A sheet of PbFCl-type PbFI (2-layer) was studied in MS-PBEl, where its IP equals 6.52 eV.

The (110) surface of InGa2AlO6 (C2/c) (13.0 Å film) was studied in r2SCAN+rVV10, where its IP equals 6.98 eV.

Within PBEsol, a (010)-oriented surface of Ca2 Sr1 Te3 (Immm, orthorhombic) (film 9.6 angstroms in thickness) is found to have an IP of 4.57 eV.

Within r2SCAN+D3(BJ), a sheet of Bi1 I2 O2 Y1 (remark: doubtful) is found to have an IP of 6.50 eV.

A (110)-oriented surface of Te4 Ti1 (P4/mcc, tetragonal) (film 9.1 angstroms in thickness) was studied in PBEsol, where its IP equals 4.51 eV.

Within r2SCAN, the (111) surface of cubic Ca2Sn (Fm-3m) (8.6 Å film) is found to have an IP of 3.07 eV.

Within r2SCAN, a (010)-oriented surface of Cd1 In1 Li1 Se3 (Cm, monoclinic) (film 6.3 angstroms in thickness) is found to have an IP of 5.99 eV.

A (001)-oriented surface of Cd1 K1 Sn1 Te4 Tl1 (I222, orthorhombic) (film 12.7 angstroms in thickness) was studied in HSEsol, where its IP equals 5.95 eV.

Within SOGGA, a (010)-oriented surface of Cd1 Cu2 Se3 Si1 Te1 (Cm, monoclinic) (film 8.2 angstroms in thickness) is found to have an IP of 5.32 eV.

A (100)-oriented surface of O6 Pt1 Sr2 Ti1 (I4/m, tetragonal) (film 5.5 angstroms in thickness) was studied in HISS, where its IP equals 6.50 eV.

A (100) film of Cd1 Cl2 F2 Rb2 (thickness t ≈ 9 Å (ordered-cell indices), Cu substitution at the outermost Cd sites) was studied in r2SCAN, where its IP equals 5.64 eV.

A (001)-oriented surface of Ge1 N2 Sr1 (P21/c, monoclinic) (film 13.1 angstroms in thickness) was studied in LDA, where its IP equals 3.54 eV.

A sheet of ordered W0.5Mo0.5S1.5Se0.5 (C2/m, monoclinic) (2-layer) was studied in r2SCAN+rVV10, where its IP equals 5.79 eV.

A (110)-oriented surface of Ag1 C2 K1 (P4/mmm, tetragonal) (film 14.9 angstroms in thickness) was studied in HSE06, where its IP equals 5.88 eV.

A (010)-oriented surface of C1 Li1 N1 S1 (Pnma, orthorhombic) (film 5.4 angstroms in thickness) was studied in PBEsol+D3(BJ) (remark: doubtful: the cells may differ in a second way, such as a distortion that only some of them made, so their differences needn't come from the stated change), where its IP equals 6.22 eV.

Within r2SCAN, the (11-20) surface of CdAlSbSe (R3m) (15.2 Å film) is found to have an IP of 5.35 eV.

Within r2SCAN+SOC, the (010) surface of Pb2CdSeTe2 (Imm2) (9.3 Å film) is found to have an IP of 4.57 eV.

Within HSE06, a (100)-oriented surface of Br5 Fr4 Rb1 (Immm, orthorhombic) (film 7.7 angstroms in thickness) is found to have an IP of 5.88 eV.

A (001)-oriented surface of Al5 Ga2 N7 (C2/m, monoclinic) (film 12.8 angstroms in thickness) was studied in HSE12s, where its IP equals 5.71 eV.

The (110) surface of Bi2SeO6 (Ccce) (5.3 Å film) was studied in HSE06, where its IP equals 7.15 eV.

Within v2-sregTM, a (110)-oriented surface of ordered Mg0.5Hg0.5S (Pmc21, orthorhombic) (film 10.6 angstroms in thickness) is found to have an IP of 6.18 eV.

The (11-20) surface of MgLu2TiO6 (R-3) (8.1 Å film) was studied in r2SCAN, where its IP equals 6.36 eV.

A (010)-oriented surface of ordered Ga0.25Al0.75P0.5Sb0.5 (Cm, monoclinic) (film 10.3 angstroms in thickness) was studied in PBEsol, where its IP equals 5.17 eV.

Within r2SCAN, a (001)-oriented surface of Cl1 Hf1 Se2 Tl1 (P21/m, monoclinic) (film 8.5 angstroms in thickness) is found to have an IP of 5.97 eV.